First-principles data

r²SCAN+rVV10 gives a CdBe3Se4(140) slab (Pna2_1) a specific surface energy of 0.57 J/m2. r²SCAN+rVV10 predicts that a RbPdGa4Ge2(001) slab (P4/mmm) has a specific surface energy of 0.43 J/m2. DFT (r2SCAN) gives a Rh3RuO6(01-12) slab (R3) (remark: may be polar) a specific surface energy of 1.57 J/m2. DFT (r2SCAN) predicts that a Zr2WRe3(01-15) slab (R-3m) has a specific surface energy of 3.00 J/m2. DFT (r2SCAN) gives a CeHf3O8(-111) slab (P1) (remark: may be polar) a specific surface energy of 1.28 J/m2. DFT (r2SCAN) predicts that the (20-1) surface of NaBiSiO5 (C2/c) has a specific surface energy of 0.73 J/m2. DFT (r2SCAN) predicts that a Na2TiO3(110) slab (Cc) (remark: perhaps lowered by a distortion) has a specific surface energy of 0.67 J/m2. DFT (r2SCAN) gives the (001) face of NaLaTi2O6 (sodium lanthanum titanate) (Cmmm) a specific surface energy of 1.10 J/m2. DFT (r2SCAN) predicts that a CdZn(NH2)F3(102) slab (Pmn2_1) has a specific surface energy of 0.46 J/m2. DFT (r2SCAN) predicts that a Zr2AlGeSi2(115) slab (Amm2) has a specific surface energy of 1.69 J/m2. DFT (r2SCAN) gives the (001) surface of AlHfTaN4 (P4122) (remark: may be polar) a specific surface energy of 2.10 J/m2. r²SCAN+rVV10 predicts that a RaNbO3(11-22) slab (P6_3/mmc) has a specific surface energy of 1.46 J/m2. DFT (r2SCAN) gives a Li14Zn12N13(12-2) slab (P1) a specific surface energy of 0.93 J/m2. DFT (r2SCAN) predicts that a Zr5Sn3O(10-11) slab (P6_3/mcm) has a specific surface energy of 1.52 J/m2. DFT (r2SCAN) gives a ThCoSi3(110) slab (I4mm) (spin-paired calculation) a specific surface energy of 1.53 J/m2. r²SCAN+rVV10 predicts that the (110) surface of CuHg2AlSe4 (I-4) (remark: perhaps lowered by a distortion) has a specific surface energy of 0.58 J/m2.